Density: calculated and measured

### Ru2Si (Pnma)
| source | value | notes |
|---|---|---|
| optB86b-vdW | 9.73 g/cm³ | calculated |
| r2SCAN | 9.81 g/cm³ | calculated |
| LDA | 10.09 g/cm³ | calculated |
| PBEsol | 9.906 g/cm³ | calculated |
| experiment | 9.749 g/cm³ | X-ray |
| experiment | 9.75 g/cm³ | orthorhombic |

### Mg3Sb2 (P-3m1)
| source | value | notes |
|---|---|---|
| r²SCAN+rVV10 | 4.05 g/cm³ | calculated |
| r2SCAN | 4.016 g/cm³ | calculated |
| PBEsol | 4.071 g/cm³ | calculated |
| HSE06 | 4.02 g/cm³ | calculated |
| PBE | 3.95 g/cm³ | calculated |
| experiment | 4.088 g/cm³ | α |
| experiment | 4 g/cm³ | hexagonal |
| experiment | 4.09 g/cm³ | - |
| experiment | 3.99 g/cm³ | - |

### CaGeO3 wollastonite (P-1)
| source | value | notes |
|---|---|---|
| r²SCANh | 3.71 g/cm³ | calculated |
| HSE06 | 3.66 g/cm³ | calculated |
| r²SCAN+rVV10 | 3.73 g/cm³ | calculated |
| r2SCAN | 3.69 g/cm³ | calculated |
| experiment | 3.75 g/cm³ | wollastonite type |

### Fe3C (Pnma)
| source | value | notes |
|---|---|---|
| LDA | 8.632 g/cm³ | calculated |
| PBEsol | 8.251 g/cm³ | calculated |
| experiment | 7694 kg/m³, or 7.694 g/cm³ | 298 K |
| experiment | 7.73 g/cm³ | orthorhombic |
| experiment | 7.69 g/cm³ | X-ray |

### SmFeO3 (Pnma)
| source | value | notes |
|---|---|---|
| PBEsol | 7.88 g/cm³ | calculated |
| experiment | 7.239 g/cm³ | single crystal, X-ray density, X-ray diffraction |
| experiment | 7.257 g/cm³ | perovskite, from unit-cell volume |

### Ba4Al5 (P63/mmc)
| source | value | notes |
|---|---|---|
| r2SCAN | 3.93 g/cm³ | calculated |
| PBEsol | 4.14 g/cm³ | calculated |
| experiment | 3.88 g/cm³ | single crystal, measured density |

### UTi2O6 (C2/m)
| source | value | notes |
|---|---|---|
| r²SCAN+rVV10 | 6.4 g/cm³ | calculated |
| r²SCAN+U | 6.3 g/cm³ | calculated |
| PBEsol | 6.543 g/cm³ | calculated |
| r2SCAN | 6.34 g/cm³ | calculated |
| PBE | 6.28 g/cm³ | calculated |
| experiment | 6.35 g/cm³ | brannerite, single crystal |

### α-Na2S2 (P-62m)
| source | value | notes |
|---|---|---|
| r²SCAN+rVV10 | 2.1 g/cm³ | calculated |
| r2SCAN | 2.05 g/cm³ | calculated |
| HSE06 | 2.02 g/cm³ | calculated |
| PBEsol | 2.085 g/cm³ | calculated |
| PBE | 1.999 g/cm³ | calculated |
| experiment | 2.01 g/cm³ | α, Na2O2 type |